Calculated properties

| crystal | method | remark | result |
|---|---|---|---|
| film of copper(111) (Fm3̄m) on tungsten(110) (Im3̄m), fit 3 | r2SCAN+rVV10 | - | work of separation 4.16 J m⁻²; minimum atom–atom distance between film and substrate 2.48 Å; contact potential Vc -0.262 eV |
| Pbcm CaNb2O4(100) on I-4 Cu2ZnGeTe4(100) | r2SCAN+rVV10 | - | work of separation 1.22 J m⁻²; minimum atom–atom distance between film and substrate 2.64 Å |
| film of tantalum nitride (101̄1) (P6̄2m) on YZn(110) (Pm3̄m) | r2SCAN+rVV10 | - | work of separation 3.13 J m⁻²; minimum atom–atom distance between film and substrate 2.07 Å; contact potential Vc 0.348 eV |
| film of barium fluoride (110) (Fm3̄m) on indium phosphide (100) (F4̄3m), fit 4 | r2SCAN+rVV10 | - | work of separation 0.408 J m⁻²; minimum atom–atom distance between film and substrate 2.26 Å; interface dipole barrier -1.76 eV |
| film of ScPt(111) (Pm3̄m) on titanium disilicide (001) (Fddd) | r2SCAN+rVV10 | - | work of separation 3.34 J m⁻²; minimum atom–atom distance between film and substrate 2.33 Å; contact potential Vc 0.691 eV |
| film of Mg₂NF(101) (I4₁/amd) on molybdenum disulfide (0001) (R3m) | r2SCAN+rVV10 | - | work of separation 0.418 J m⁻²; minimum atom–atom distance between film and substrate 2.84 Å; interface dipole barrier -0.897 eV |
| film of lithium bromide (100) (Fm3̄m) on AgScSe₂(101̄2) (P3̄m1) | r2SCAN+rVV10 | - | work of separation 0.480 J m⁻²; minimum atom–atom distance between film and substrate 2.65 Å; interface dipole barrier -0.223 eV |
| film of Hf₃Te₂(001) (I4/mmm) on magnesium oxide (100) (Fm3̄m) | r2SCAN+rVV10 | this method failed a lab check: work of separation | work of separation 0.355 J m⁻² |